DFT results

According to ωB97X-D3(BJ), the vapor-phase ligand metathesis of SiHCl3 with BH3 giving SiH2Cl2 and BH2Cl has a bond length r(Si–Cl) (reactant 1, reacting bond) of 2.03 angstrom, a Mayer bond order in reactant 1 of the Si–Cl bond involved in the reaction of 1.22, a net charge on the Si atom in reactant 1 by Hirshfeld partitioning of 0.35 e, a length of the reacting B–H bond in the second reactant of 1.20 angstrom, a MBO(B–H) for the reacting bond in the second reactant of 0.98 and a Hirshfeld charge on B in the second reactant of 0.18 e.
According to B3LYP-D4/C-PCM, the transition state in the aqueous cleavage of the Si-Cl bond of Si(SiH3)3-Cl (a cluster model of silicon after a halogen's etch) by OH⁻ (3 further explicit waters, etchant at 1 mol/L, direct path with no adduct; at this point: Si-O forms, Si-Cl breaks and 2 H transfers) has a Si–Cl distance to the leaving group of 2.184 angstrom, a modulus of the imaginary frequency ωi of 762 cm-1, a Si···O distance for the bond being formed of 2.647 angstrom and an angle between the forming bond and the leaving-group bond of 177 degrees.
At the ωB97X-D3(BJ) level, the transition state (TS) of MoCl5(g) + SiH(OSiH3)3(g) → MoHCl4(g) + SiCl(OSiH3)3(g) (doublet path; second reactant: a molecular model of a hydride; surface modeled: silica) shows an incipient Si–Cl bond distance of 2.51 angstrom and a Mayer bond order between the bond-forming Si and Cl atoms of 0.46.
According to ωB97X-D3(BJ), the vapor-phase ligand metathesis of MoOCl4 with Si2H6 giving MoH(O)Cl3 and SiH3SiH2Cl has a r(Si–Cl) for the bond formed in the second product of 2.06 angstrom, a second-product Mayer bond order for the newly created Si–Cl bond of 1.11 and a Hirshfeld atomic charge of silicon at the reaction centre in the second product of 0.25 e.
According to ωB97X-D3(BJ), the gas-phase oxidative-addition TS for RhCl(CO) + SiH2Cl2 → Rh(SiH2Cl)Cl2(CO) (along the triplet reaction coordinate) has a breaking silicon–chlorine bond distance of 2.55 angstrom, a Si-Cl Mayer bond order (breaking bond) of 0.38, an incipient Rh–Si bond distance of 2.30 angstrom, a Mayer bond order between the bond-forming Rh and Si atoms of 0.83, an incipient Rh–Cl bond distance of 2.31 angstrom and a Mayer bond order between the bond-forming Rh and Cl atoms of 0.81.
At the ωB97X-D3(BJ) level, the reaction of SiH3N(CH3)2 with HCl to form SiH3Cl and HN(CH3)2 in the gas phase shows a Si-Cl bond length in the first product (bond formed by the reaction) of 2.05 angstrom, a MBO of the newly formed Si–Cl bond in product 1 of 1.13, a Hirshfeld charge q(Si) in the first product of 0.34 e, a r(H–N) for the bond formed in the second product of 1.01 angstrom and a second-product Mayer bond order for the newly created H–N bond of 0.98.
At the ωB97X-D3(BJ) level, the TS of the silylation Ti(CH3)Cl3(g) + Si2H6(g) → Ti(SiH3)(CH3)Cl2(g) + SiH3Cl(g) (on the singlet potential energy surface) shows an incipient Si–Cl bond distance of 2.30 angstrom and a Mayer bond order between the bond-forming Si and Cl atoms of 0.65.
According to PBE0-D3(BJ), gaseous SiCl2(PH3) has an interatomic distance between the central silicon atom and the chlorine atom of the ligand of 2.146 angstrom, an interatomic distance between the central silicon atom and the phosphorus atom of the ligand of 2.457 angstrom, an intrinsic atomic orbital partial charge on the central silicon of 0.39 e and a q(Si) of the central atom from Bader analysis of 1.42 e.
At the ωB97X-D3(BJ) level, the transition state for the gas-phase ligand-exchange reaction AlCl3 + SiH(CH3)3 → AlHCl2 + SiCl(CH3)3 (on the singlet potential energy surface) shows an incipient Si–Cl bond distance of 2.54 angstrom and a Mayer bond order between the bond-forming Si and Cl atoms of 0.44.
At the ωB97X-D3(BJ) level, the gas-phase protonolysis TS for SiCl4 + HCOOH → SiCl3OCHO + HCl (on the singlet potential energy surface) shows a breaking silicon–chlorine bond distance of 2.50 angstrom, a Si-Cl Mayer bond order (breaking bond) of 0.56, a breaking hydrogen–oxygen bond distance of 1.14 angstrom, a H-O Mayer bond order (breaking bond) of 0.56, an incipient Si–O bond distance of 1.75 angstrom and a Mayer bond order between the bond-forming Si and O atoms of 0.84.
At the ωB97X-D3(BJ) level, the reactant complex of the gas-phase reaction MoOCl4 + Si(OCH3)(OSiH3)3 → MoO(CH3O)Cl3 + SiCl(OSiH3)3 (singlet; second reactant: a molecular model of a methoxy group; surface modeled: silica) shows a Si–Cl separation for the bond created by the reaction of 3.36 angstrom and a Mayer bond order for the silicon–chlorine bond established in the course of the reaction of 0.04.
At the B3LYP-D4/C-PCM level, the intermediate in the aqueous cleavage of the Si-Cl bond of SiH(SiH3)2-Cl (a cluster model of silicon after a halogen's etch) by HF (3 further explicit waters, etchant at 1 mol/L, associative path; at this point: adduct) shows a Si–Cl distance to the leaving group of 2.777 angstrom, a silicon–fluorine distance in the new bond of 1.711 angstrom and an angle between the newly formed bond and the leaving-group bond of 175 degrees.
At the B3LYP-D4/C-PCM level, the intermediate in the aqueous cleavage of the Si-Cl bond of SiH(SiH3)2-Cl (a cluster model of silicon after a halogen's etch) by water (3 further explicit waters, in pure water, associative path; at this point: adduct) shows a Si–Cl distance to the leaving group of 2.479 angstrom, a silicon–oxygen distance in the new bond of 1.916 angstrom and an angle between the newly formed bond and the leaving-group bond of 176 degrees.
According to PBE0-D3(BJ), gaseous SiCl3Br has an interatomic distance between the central silicon atom and the chlorine atom of the ligand of 2.024 angstrom, an interatomic distance between the central silicon atom and the bromine atom of the ligand of 2.184 angstrom, an intrinsic atomic orbital partial charge on the central silicon of 1.06 e and a q(Si) of the central atom from Bader analysis of 2.89 e.
According to ωB97X-D3(BJ), the SiHCl3···SiH2 reactant complex on the gas-phase insertion pathway to SiH2ClSiHCl2 (singlet state) has a d(Si–Cl) for the bond broken by the reaction of 2.07 angstrom, a Mayer bond order of the Si–Cl bond broken in the reaction of 1.02, a Si–Si distance (bond formed in the reaction) of 3.46 angstrom, a Mayer bond index for the Si-Si bond formed by the reaction of 0.07, a Si–Cl separation for the bond created by the reaction of 2.54 angstrom and a Mayer bond order for the silicon–chlorine bond established in the course of the reaction of 0.37.
According to B3LYP-D4/C-PCM, the first transition state in the aqueous cleavage of the Si-Cl bond of Si(OSiH3)2(OH)-Cl (a cluster model of SiO2 with leftover Cl) by F⁻ (3 further explicit waters, etchant at 1 mol/L, associative path; at this point: Si-F forms) has a Si–Cl distance to the leaving group of 2.141 angstrom, a modulus of the imaginary frequency ωi of 135 cm-1, a Si···F distance for the bond being formed of 2.273 angstrom and an angle between the forming bond and the leaving-group bond of 178 degrees.
At the ωB97X-D3(BJ) level, the transition state of the gas-phase reaction SiCl3(CH2CH2CH3) + SiF(OH)(OSiH3)2 → SiCl2(CH2CH2CH3)(OSiF(OSiH3)2) + HCl (singlet path; second reactant: a molecular model of a silanol beside a fluoride; surface modeled: silica) shows a breaking silicon–chlorine bond distance of 2.53 angstrom, a Si-Cl Mayer bond order (breaking bond) of 0.56, a breaking hydrogen–oxygen bond distance of 1.07 angstrom, a H-O Mayer bond order (breaking bond) of 0.60, an incipient Si–O bond distance of 1.76 angstrom and a Mayer bond order between the bond-forming Si and O atoms of 0.86.
According to ωB97X-D3(BJ), the gas-phase protolysis SiH(CH3)3 + HCl → SiHCl(CH3)2 + CH4 has a Si-Cl bond length in the first product (bond formed by the reaction) of 2.07 angstrom, a MBO of the newly formed Si–Cl bond in product 1 of 1.10, a Hirshfeld charge q(Si) in the first product of 0.37 e, a r(H–C) for the bond formed in the second product of 1.10 angstrom and a second-product Mayer bond order for the newly created H–C bond of 1.00.
According to ωB97X-D3(BJ), the activated complex of the gas-phase reaction between SiCl3(CH2CH2CH3) and SiH(OSiH3)3 yielding Si(OSiH3)3(SiCl2(CH2CH2CH3)) and HCl (singlet path; second reactant: a molecular model of a hydride; surface modeled: silica) has a breaking silicon–chlorine bond distance of 2.82 angstrom, a Si-Cl Mayer bond order (breaking bond) of 0.31, a breaking hydrogen–silicon bond distance of 1.75 angstrom, a H-Si Mayer bond order (breaking bond) of 0.29, a Si···Si distance (forming bond) of 2.64 angstrom and a forming Si···Si Mayer bond order of 0.49.
At the ωB97X-D3(BJ) level, gaseous SiCl(OEt)⁺ (doublet, cation of: chloro(ethoxo)silicon) shows a distance between the silicon and chlorine atoms of 1.971 angstrom, a distance between the silicon and oxygen atoms of 1.561 angstrom and a Cl–Si–O angle of 119 degrees.
At the ωB97X-D3(BJ) level, gaseous SiCl2Br2⁻ (doublet, anion of: dibromodichlorosilane) shows a center-to-ligand Si-Cl separation of 2.103 angstrom, a center-to-ligand Si-Br separation of 2.429 angstrom, an angle subtended at Si by two Br atoms of 153 degrees, a Br–Si–Cl angle of 98 degrees and an angle subtended at Si by two Cl atoms of 103 degrees.
At the ωB97X-D3(BJ) level, the transition state (TS) of SiCl3(CH2CH2CH3)(g) + Si(NH2)(OSiH3)3(g) → SiCl2(NH2)(CH2CH2CH3)(g) + SiCl(OSiH3)3(g) (singlet path, step 1 of 2; second reactant: a molecular model of an amino group on oxide; surface modeled: silicon oxynitride) shows a Si–Cl separation for the bond created by the reaction of 3.04 angstrom and a Mayer bond order for the silicon–chlorine bond established in the course of the reaction of 0.18.
At the B3LYP-D4/C-PCM level, the transition state in the aqueous cleavage of the Si-Cl bond of Si(SiH3)3-Cl (a cluster model of silicon after a halogen's etch) by water (helped by NH4⁺) (3 further explicit waters, etchant at 1 mol/L, direct path with no adduct; at this point: Si-O forms, Si-Cl breaks and H transfer) shows a Si–Cl distance to the leaving group of 2.622 angstrom, a modulus of the imaginary frequency ωi of 524 cm-1, a Si···O distance for the bond being formed of 1.873 angstrom and an angle between the forming bond and the leaving-group bond of 178 degrees.
At the ωB97X-D3(BJ) level, the product complex of the gas-phase ligand exchange Al(CH3)2Cl + Si2H6 → AlH(CH3)2 + SiH3SiH2Cl (singlet) shows a Si–Cl separation for the bond created by the reaction of 2.12 angstrom and a Mayer bond order for the silicon–chlorine bond established in the course of the reaction of 0.93.
At the ωB97X-D3(BJ) level, the insertion SiCl4(g) + SiCl2(g) → Si2Cl6(g) shows a bond length r(Si–Cl) (reactant 1, reacting bond) of 2.02 angstrom, a Mayer bond order in reactant 1 of the Si–Cl bond involved in the reaction of 1.25 and a net charge on the Si atom in reactant 1 by Hirshfeld partitioning of 0.34 e.
According to ωB97X-D3(BJ), the formation of CoH(tmeda)Cl and SiH3SiH2Cl from Co(tmeda)Cl2 and Si2H6 by gas-phase ligand exchange (tmeda: tetramethylethylenediamine) has a r(Si–Cl) for the bond formed in the second product of 2.06 angstrom, a second-product Mayer bond order for the newly created Si–Cl bond of 1.11 and a Hirshfeld atomic charge of silicon at the reaction centre in the second product of 0.25 e.
According to ωB97X-D3(BJ), the transition state (TS) of SiCl(CH3)3(g) + Si(NH2)4(g) → Si(CH3)3(NH2)(g) + SiCl(NH2)3(g) (singlet path, step 1 of 2; second reactant: a molecular model of an amino group; surface modeled: silicon nitride) has a Si–Cl separation for the bond created by the reaction of 3.19 angstrom and a Mayer bond order for the silicon–chlorine bond established in the course of the reaction of 0.09.
According to PBE0-D3(BJ), gaseous SiCl2 has a Si-Cl internuclear distance of 2.08 angstrom.
At the B3LYP-D4/C-PCM level, the second transition state in the aqueous cleavage of the Si-Cl bond of SiCl(OH)2-Cl by acid hydrolysis with H3O⁺ (3 further explicit waters, etchant at 1 mol/L, associative path; at this point: Si-Cl breaks and H transfer) shows a Si–Cl distance to the leaving group of 2.359 angstrom and a modulus of the imaginary frequency ωi of 340 cm-1.
At the ωB97X-D3(BJ) level, the TS of the silylation MoO2Cl2(g) + Si2Cl6(g) → MoO2(SiCl3)Cl(g) + SiCl4(g) (on the singlet potential energy surface) shows an incipient Si–Cl bond distance of 2.33 angstrom and a Mayer bond order between the bond-forming Si and Cl atoms of 0.65.
According to ωB97X-D3(BJ), the gas-phase oxidative addition of SiH2Cl2 to Rh(acac) to give Rh(SiH2Cl)(acac)Cl (acac: acetylacetonate) has a distance in the product between the formerly bonded Si and Cl atoms of 2.96 angstrom, a Mayer bond order of the broken Si-Cl bond in the product of 0.12, a new Rh–Si bond length in the product of 2.18 angstrom, a Rh-Si Mayer BO (bond formed, product) of 1.11, a new Rh–Cl bond length in the product of 2.29 angstrom and a Rh-Cl Mayer BO (bond formed, product) of 0.87.
At the ωB97X-D3(BJ) level, the gas-phase reaction SiCl3(CH2CH2CH3) + Si(NH2)4 → Si(NH2)3(NHSiCl2(CH2CH2CH3)) + HCl (second reactant: a molecular model of an amino group; surface modeled: silicon nitride) shows a bond length r(Si–Cl) (reactant 1, reacting bond) of 2.04 angstrom, a Mayer bond order in reactant 1 of the Si–Cl bond involved in the reaction of 1.20, a net charge on the Si atom in reactant 1 by Hirshfeld partitioning of 0.36 e, a length of the reacting H–N bond in the second reactant of 1.01 angstrom and a MBO(H–N) for the reacting bond in the second reactant of 0.95.